According to HSE06, the (010) surface of wolframite-type MgMoO4 (P2/c) (17.1 Å film) has an IP of 7.88 eV.
According to LDA, the (11$\bar{2}$0) facet of CsTeTl (No. 156) (slab thickness = 14.9 Å) has an IP of 3.28 eV.
According to r²SCAN, the (001) facet of copper(II) hexafluorozirconate (CuZrF$_6$) (No. 12) (slab thickness = 12.4 Å) has an IP of 8.01 eV.
At the r2SCAN+rVV10 level, the (010) facet of O$_5$Sc$_2$Sr$_2$ (No. 12) (slab thickness = 8.2 Å) shows an IP of 4.33 eV.
According to HSE06, the (001) facet of Bi$_2$SSe$_2$ (No. 62) (slab thickness = 17.3 Å) has an IP of 5.70 eV.
According to LAK, the (010) facet of CoPTe (No. 29) (slab thickness = 5.8 Å) has an IP of 5.14 eV.
At the HSE12 level, a sheet of HfTiSe4 (C2/m) (1 layer) (remark: doubtful: this k-mesh is coarse for a metal) shows an IP of 5.91 eV.
According to HSE06, a (010) thin film of Cl$_3$Li$_2$Tl (roughly 8 angstroms thick, using the ordered phase's crystallographic axes, outermost thallium atoms replaced by indium) has an IP of 6.82 eV.